Relaxed structures from a DFT study of interstitial Ni in In4AsP3 (P-43m)

They can include metastable forms and reference structures, such as a clean host or a free molecule. Learned potentials proposed many of the starting structures, and made any amorphous part.

A periodic cell (As6In24NiP18, charge +2, atomic moments summing to 1.6 μB), relaxed in r2SCAN+rVV10 with forces of up to 0.16 eV/Å left:
49
Lattice="-5.9341 -5.9341 5.9341 -5.9341 5.9341 5.9341 -5.9341 0 -11.8683" pbc="T T T"
P -8.894 -0.023 -8.899
In -7.466 1.506 -7.449
As -5.911 0.039 -5.963
P -8.841 -3.029 -5.865
As -11.849 -0.023 -5.913
P -8.917 2.964 -5.949
In -10.51 -4.408 -4.437
In -7.437 -1.381 -4.432
In -10.363 1.514 -4.438
P -8.91 0.041 -2.951
P -2.978 -0.019 -2.99
P -11.85 2.999 -2.999
P -11.906 -2.93 -2.936
In -13.371 1.518 -1.613
In -10.329 -1.507 -1.534
In -4.407 -1.508 -1.506
In -7.419 1.511 -1.497
In -10.373 4.429 -1.501
In -7.437 -4.405 -1.371
P -8.923 -2.927 0.04
As -11.877 0.04 0.021
As -5.939 -0.027 -0.013
P -8.872 2.998 -0.027
In -10.361 -4.423 1.522
In -13.363 -1.593 1.496
In -7.413 -1.503 1.538
In -1.532 -1.512 1.482
Ni -13.4 1.471 1.534
In -10.237 1.515 1.511
In -4.427 1.486 1.502
In -7.421 4.42 1.524
P -14.803 0.061 2.925
P -11.933 2.904 2.902
P -11.853 -2.969 2.982
P -5.923 -2.995 2.986
P -8.87 -0.008 2.992
P -5.92 2.951 2.964
In -7.47 -4.435 4.419
In -10.348 -1.505 4.429
In -4.438 -1.505 4.417
In -7.403 1.499 4.436
P -8.91 -2.981 5.933
As -11.851 -0.023 5.949
P -8.908 2.937 5.913
As -5.962 5.913 5.904
In -7.465 -1.507 7.424
In -10.362 1.508 7.44
P -8.91 -0.007 8.887
In -10.361 -1.506 10.347

A periodic cell (As6In24NiP18, charge +2, net moment 2 μB), relaxed in DD-RSH-CAM:
49
Lattice="-5.9341 -5.9341 5.9341 -5.9341 5.9341 5.9341 -5.9341 0 -11.8683" pbc="T T T"
In -7.478 1.505 -7.47
In -10.358 4.416 -7.439
P -8.922 -2.982 -5.964
As -5.907 0.042 -5.984
As -11.861 -0.032 -5.915
P -8.902 2.945 -5.933
As -11.852 5.923 -5.932
In -7.437 -1.494 -4.578
In -10.368 -4.42 -4.435
In -10.387 1.522 -4.445
In -4.443 1.491 -4.4
In -13.345 4.424 -4.423
P -11.91 -2.988 -3
P -2.924 0.022 -2.993
P -11.864 2.947 -2.954
P -5.961 -2.928 -2.942
P -8.861 -0.046 -2.928
In -10.527 -1.491 -1.522
Ni -7.45 -1.531 -1.487
In -4.291 -1.495 -1.501
In -13.4 1.501 -1.533
In -7.432 1.622 -1.507
In -10.369 4.418 -1.525
P -8.886 -2.927 -0.035
As -11.906 0.043 0.034
As -5.943 -0.013 -0.02
P -8.91 3.004 0.017
In -13.395 -1.519 1.489
In -10.322 1.499 1.489
In -4.386 1.536 1.54
In -7.411 4.419 1.516
In -7.429 -1.484 1.631
P -11.846 -2.93 2.943
P -14.864 -0.026 2.935
P -2.969 -0.028 2.948
P -5.922 -2.986 2.983
P -8.911 0.034 3.009
P -5.931 2.951 2.971
In -7.419 -4.433 4.448
In -10.348 -1.509 4.441
In -4.432 -1.5 4.418
In -13.376 1.361 4.415
In -7.402 1.506 4.456
P -8.905 -2.985 5.917
As -11.836 -0.013 5.958
P -8.865 2.955 5.951
In -7.478 -1.51 7.434
In -10.347 1.52 7.448
P -8.918 -0.011 8.898

A periodic cell (As6In24NiP18, charge +2, atomic moments summing to 1.6 μB), relaxed in r2SCAN+rVV10:
49
Lattice="-5.9341 -5.9341 5.9341 -5.9341 5.9341 5.9341 -5.9341 0 -11.8683" pbc="T T T"
In -7.469 1.5 -7.469
P -8.914 -2.985 -5.957
As -5.9 0.046 -5.967
As -11.86 -0.035 -5.91
P -8.896 2.936 -5.927
As -11.85 5.918 -5.933
In -7.454 -1.478 -4.561
In -10.365 -4.425 -4.435
In -10.381 1.511 -4.43
In -13.343 4.418 -4.422
P -11.904 -2.984 -2.998
P -2.944 0.033 -2.997
P -5.973 -2.907 -2.919
P -8.833 -0.074 -2.886
P -11.861 2.945 -2.945
Ni -7.444 -1.591 -1.571
In -10.511 -1.492 -1.512
In -4.314 -1.476 -1.482
In -13.393 1.493 -1.524
In -7.437 1.617 -1.497
In -10.367 4.423 -1.515
P -8.853 -2.889 -0.062
As -6.001 -0.052 -0.047
As -11.898 0.04 0.042
P -8.917 3.001 0.025
In -10.375 -4.402 1.523
In -13.397 -1.511 1.494
In -10.342 1.522 1.519
In -4.41 1.513 1.528
In -7.424 4.428 1.521
In -7.445 -1.49 1.629
P -14.859 -0.017 2.945
P -2.976 -0.032 2.944
P -5.93 -2.982 2.991
P -11.858 -2.928 2.952
P -8.919 0.031 3.016
P -5.946 2.941 2.962
In -7.426 -4.441 4.447
In -10.363 -1.505 4.445
In -4.429 -1.507 4.425
In -13.393 1.389 4.436
In -4.429 4.399 4.428
In -7.415 1.505 4.465
P -8.92 -2.997 5.916
As -11.846 -0.005 5.961
P -8.877 2.956 5.958
In -7.482 -1.516 7.434
In -10.354 1.517 7.459
P -8.918 -0.018 8.906
